Computed values

* Hf2In3 (space group Fdd2): r²SCAN imaginary part of the interband dielectric function at 0.5 eV 51, imaginary part of the interband dielectric function at 0.75 eV 34, imaginary part of the interband dielectric function at 1 eV 32, imaginary part of the interband dielectric function at 1.25 eV 25, imaginary part of the interband dielectric function at 1.5 eV 29, imaginary part of the interband dielectric function at 2 eV 23
* NaLi2TiCl6 (space group P1): HSE06 highest Ti on-site moment magnitude within atom-centered spheres 0.83 μB
* AlSiW (space group I4mm, No. 107): r²SCAN PDOS(E_F) of tungsten 5d orbitals per eV per atom of W 0.99, PDOS(E_F) of aluminum 3p orbitals per eV per atom of Al 0.19, PDOS(E_F) of silicon 3p orbitals per eV per atom of Si 0.15
* BaKS₄U (space group I4mm, No. 107): r2SCAN+rVV10 volume 30.0 Å3/atom